TaNbMo2C3 (No. 160) / WC / theoretical band gap 0.00 eV
rhombohedral perovskite KNbO3, +1% uniaxial strain along [1-100] / PET-OMAD-S+D3(BJ) (machine-learned potential) (remark: doubtful: the cells may differ in a second way, such as a distortion that only some of them made, so their differences needn't come from the stated change) / lowest optical phonon at the zone centre (negative if imaginary) 150.1 cm⁻¹
TiAl3 (No. 123) / WC / density of states within about 0.2 eV of the Fermi level 0.775 states/eV per atom / mean Fermi velocity 3.856 10⁵ m/s
Pb2Sb2O4BrCl (No. 38) / DFT (PBEsol) / volume 18.9 Å³/atom